Calculated properties

Formula & Space group & Case & Functional & Result \\
\hline
KBiHf$_{2}$O$_{6}$ & P4/mmm & - & DFT (PBE) & D$_{calc}$ 8.207 g/cm³; nearest-neighbor distance averaged over all atoms 2.229 Å; lattice parameter a 4.138 Å; unit-cell edge length c 8.284 Å; average Bi-site bond length (12 nearest neighbors) 2.812 Å \\
ScNbZr$_{2}$F$_{6}$ & Amm2 & under an applied pressure of 1.5 GPa & rVV10 & D$_{calc}$ 5.122 g/cm³; nearest-neighbor distance averaged over all atoms 2.230 Å; d$_{min}$(Zr–first shell) 2.151 Å; longest Zr bond length in the first coordination shell 2.446 Å; relative change in volume ΔV/V$_{0}$ -10.83 % \\
Ge$_{2}$VSbSe$_{5}$ & P3m1 & - & rVV10 & D$_{calc}$ 5.458 g/cm³; nearest-neighbor distance averaged over all atoms 2.730 Å; lattice parameter a 3.973 Å; unit-cell edge length c 15.86 Å; average Se-site bond length (first coordination sphere) 2.790 Å \\
ScB3N4 & Imm2 & - & PBE+D3(BJ) & D$_{calc}$ 2.974 g/cm³; nearest-neighbor distance averaged over all atoms 1.566 Å; lattice parameter a 2.638 Å; unit-cell edge length b 25.79 Å; unit-cell edge length c 4.380 Å; average Sc-site bond length (3 nearest neighbors) 2.039 Å \\
InB$_{3}$N$_{3}$As & Pmm2 & - & PBE+D3(BJ) & D$_{calc}$ 2.939 g/cm³; nearest-neighbor distance averaged over all atoms 1.556 Å; lattice parameter a 2.610 Å; unit-cell edge length b 6.810 Å; unit-cell edge length c 8.401 Å; average In-site bond length (first coordination sphere) 2.212 Å \\
Co3Ag & Pmmm & - & DFT (PBEsol) & D$_{calc}$ 9.790 g/cm³; nearest-neighbor distance averaged over all atoms 2.401 Å; lattice parameter a 2.598 Å; unit-cell edge length b 3.462 Å; unit-cell edge length c 5.367 Å; average Ag-site bond length (12 nearest neighbors) 2.653 Å \\
IrCoNiAl & F-43m & - & DFT (PBE) & D$_{calc}$ 11.16 g/cm³; nearest-neighbor distance averaged over all atoms 2.534 Å; lattice parameter a 5.852 Å; average Ir-site bond length (8 nearest neighbors) 2.534 Å \\
TaNbHfN$_{3}$ & Amm2 & - & DFT (r2SCAN) & D$_{calc}$ 12.29 g/cm³; nearest-neighbor distance averaged over all atoms 2.239 Å; lattice parameter a 2.882 Å; unit-cell edge length b 2.987 Å; unit-cell edge length c 15.53 Å; average Hf-site bond length (6 nearest neighbors) 2.262 Å \\